Simulation summary

Calculations on the complex formed by a tantalum-for-hafnium substitution and a gallium-for-hafnium substitution (TaHf–GaHf) in HfZrO₄ (Pc, monoclinic) (polar orthorhombic phase, Hf and Zr in alternate (001) planes, charge -1, spin 1/2, about C1 symmetry, nucleus: O with 1 Ta at 2.04 Å, 1 Zr at 2.13 Å and 1 Hf at 2.15 Å, 2.04 Å from the atom with the most spin) with HSE06 yield a p-projected spin magnetization within the atom's PAW sphere of 0.003 electrons. Calculations on an osmium-for-zirconium substitution (OsZr) in baddeleyite (ZrO₂) (charge +2, spin 1, about C1 symmetry, nucleus: O with 1 Os at 2.02 Å and 3 Zr at 2.24 to 2.39 Å, 2.02 Å from the atom with the most spin) with HSE06 yield a p-projected spin magnetization within the atom's PAW sphere of 0.057 electrons. With HSE06, we obtain for a mercury-for-titanium substitution (HgTi) in tetragonal SrTiO₃ (charge -1, spin 1/2, about C1 symmetry, nucleus: Ti with 6 O at 1.86 to 2.03 Å, 3.95 Å from the atom with the most spin) (remark: this charge is never the stable one; some of the distortion may be the host's own) a p-projected spin magnetization within the atom's PAW sphere of 0.005 electrons and a d-orbital spin population in the atom's PAW sphere of 0.012 electrons. With HSE06, we obtain for Be on Al's site in alpha-Al2O3 (R-3c) (charge +1, spin 1, about C1 symmetry, nucleus: O with 3 Al at 1.81 to 1.86 Å, 2.63 Å from the atom with the most spin) a p-projected spin magnetization within the atom's PAW sphere of 0.049 electrons. Calculations on the complex formed by a zirconium-for-hafnium substitution and a carbon-for-oxygen substitution (ZrHf–CO) in baddeleyite-type HfO₂ (charge +3, spin 1/2, on the O site with 3 Hf at a mean 2.08 Å, about C1 symmetry, nucleus: O with 4 Hf at 2.12 to 2.28 Å, 2.52 Å from the atom with the most spin) with HSE06 yield a p-projected spin magnetization within the atom's PAW sphere of 0.014 electrons. Calculations on the complex formed by a germanium-for-yttrium substitution and a germanium-for-yttrium substitution (GeY–GeY) in cubic Y₂O₃ (Ia3̄, cubic) (charge -1, spin 1/2, on the Y site with 6 O at a mean 2.28 Å and the Y site with 6 O at a mean 2.28 Å, about C1 symmetry, nucleus: O with 1 Ge at 1.84 Å and 3 Y at 2.35 to 2.44 Å, 1.84 Å from the atom with the most spin) with HSE06 (remark: this charge is never the stable one) yield a p-projected spin magnetization within the atom's PAW sphere of 0.066 electrons. With HSE06, we obtain for the complex formed by an oxygen-site vacancy and a lithium-for-gallium substitution (VO–LiGa) in beta-Ga₂O₃ (C2/m, monoclinic) (charge -1, spin 1/2, on the O site with 3 Ga at a mean 1.91 Å and the Ga site with 6 O at a mean 2.00 Å, about C1 symmetry, nucleus: O with 3 Ga at 1.83 to 1.95 Å, 3.26 Å from the atom with the most spin) (remark: this charge is never the stable one) a p-projected spin magnetization within the atom's PAW sphere of 0.010 electrons. Calculations on the complex formed by a hafnium-site vacancy and a titanium-for-hafnium substitution (VHf–TiHf) in hafnon (HfSiO₄) (charge -1, spin 1/2, about C1 symmetry, nucleus: O with 1 Si at 1.69 Å and 1 Hf at 2.36 Å, with the most spin) with HSE06 (remark: this charge is never the stable one) yield a p-projected spin magnetization within the atom's PAW sphere of 0.692 electrons. With HSE06, we obtain for the complex formed by a lithium interstitial defect and a hafnium-for-silicon substitution (Liᵢ–Hf_Si) in α-quartz SiO₂ (P3₂21, trigonal) (charge 0, spin 1/2, about C2 symmetry, nucleus: O with 1 Si at 1.59 Å, 1 Li at 1.82 Å and 1 Hf at 2.04 Å, 2.04 Å from the atom with the most spin, mean of 2 alike) (remark: this charge is never the stable one) a p-projected spin magnetization within the atom's PAW sphere of 0.014 electrons. Calculations on the complex formed by an oxygen-site vacancy and a nitrogen-for-oxygen substitution (VO–NO) in zircon (ZrSiO₄) (charge +2, spin 1/2, about Cs symmetry, nucleus: O with 1 Si at 1.63 Å and 2 Zr at 2.13 to 2.31 Å, 2.72 Å from the atom with the most spin, mean of 2 alike) with HSE06 yield a p-projected spin magnetization within the atom's PAW sphere of 0.025 electrons. With HSE06, we obtain for the complex formed by antisite nitrogen on the oxygen sublattice and antisite nitrogen on the oxygen sublattice (NO–NO) in sinoite (Si₂N₂O) (charge -1, spin 1/2, about Cs symmetry, nucleus: N with 2 Si at 1.70 Å, part of the defect and with the most spin) (remark: this charge is never the stable one) a p-projected spin magnetization within the atom's PAW sphere of 0.522 electrons. With HSE06, we obtain for Li on Al's site next to a vacancy of N in wurtzite AlN (P63mc) (charge +2, spin 1/2, about Cs symmetry, nucleus: N with 4 Al at 1.87 to 1.90 Å, 2.91 Å from the atom with the most spin) a p-projected spin magnetization within the atom's PAW sphere of 0.032 electrons. Calculations on the complex formed by a boron-site vacancy and a silicon-for-boron substitution (VB–SiB) in BN (F4̄3m, cubic) (charge +1, spin 3/2, about Cs symmetry, nucleus: N with 3 B at 1.53 Å, with the most spin) with HSE06 yield a p-projected spin magnetization within the atom's PAW sphere of 0.497 electrons. Calculations on a platinum-for-titanium substitution (PtTi) in rutile TiO₂ (charge +1, spin 1/2, about C1 symmetry, nucleus: O with 1 Pt at 1.97 Å and 2 Ti at 1.97 to 1.99 Å, 3.87 Å from the atom with the most spin) with HSE06 yield a p-projected spin magnetization within the atom's PAW sphere of 0.059 electrons. Calculations on the complex formed by a lithium-for-gallium substitution and a germanium-for-gallium substitution (LiGa–GeGa) in wurtzite GaN (P6₃mc, hexagonal) (charge 0, spin 1/2, about Cs symmetry, nucleus: N with 3 Ga at 1.94 Å, with the most spin) with HSE06 yield a p-projected spin magnetization within the atom's PAW sphere of 0.520 electrons. With HSE06, we obtain for C on O's site next to Ga on In's site in bixbyite In2O3 (Ia-3) (charge +3, spin 1/2, on the In site with 6 O at a mean 2.19 Å, about C1 symmetry, nucleus: O with 4 In at 2.13 to 2.34 Å, 2.13 Å from the atom with the most spin) (remark: probably depends on the cell's size) a p-projected spin magnetization within the atom's PAW sphere of 0.014 electrons. With HSE06, we obtain for the complex formed by a hydrogen interstitial defect and an yttrium-for-lanthanum substitution (Hᵢ–Y_La) in A-type La₂O₃ (charge 0, spin 1/2, about Cs symmetry, nucleus: O with 4 La at 2.35 to 2.43 Å and 1 H at 2.48 Å, 2.48 Å from the atom with the most spin) (remark: this charge is never the stable one) a p-projected spin magnetization within the atom's PAW sphere of 0.047 electrons. Calculations on a molybdenum-for-germanium substitution (MoGe) in tetragonal GeO₂ (charge +1, spin 1/2, about D2h symmetry, nucleus: O with 2 Ge at 1.91 to 1.92 Å and 1 Mo at 1.92 Å, 1.92 Å from the atom with the most spin, mean of 2 alike) with HSE06 yield a p-projected spin magnetization within the atom's PAW sphere of -0.013 electrons. Calculations on Pd on Si's site in β-Si3N4 (P63/m) (charge -3, spin 1/2, about C1 symmetry, nucleus: N with 3 Si at 1.72 to 1.77 Å, 3.14 Å from the atom with the most spin) with HSE06 yield a p-projected spin magnetization within the atom's PAW sphere of 0.011 electrons. With HSE06, we obtain for the complex formed by a hydrogen interstitial defect and a lithium-for-magnesium substitution (Hᵢ–Li_Mg) in periclase (MgO) (charge -1, spin 1/2, about C3v symmetry, nucleus: O with 1 H at 1.90 Å and 5 Mg at 1.98 to 2.14 Å, 1.9 Å from the atom with the most spin, mean of 3 alike) (remark: this charge is never the stable one) a p-projected spin magnetization within the atom's PAW sphere of 0.105 electrons. Calculations on Tc on Zn's site in wurtzite ZnO (P63mc) (charge +1, spin 2, about Cs symmetry, nucleus: O with 3 Zn at 1.95 to 2.03 Å and 1 Tc at 2.05 Å, 2.05 Å from the atom with the most spin, mean of 2 alike) with HSE06 yield a p-projected spin magnetization within the atom's PAW sphere of 0.082 electrons. With HSE06, we obtain for the complex formed by a tin-site vacancy and an antimony-for-tin substitution (VSn–SbSn) in rutile SnO₂ (charge -2, spin 1/2, about C1 symmetry, nucleus: O with 3 Sn at 2.07 to 2.09 Å, 2.62 Å from the atom with the most spin) (remark: not fully relaxed) a p-projected spin magnetization within the atom's PAW sphere of 0.059 electrons.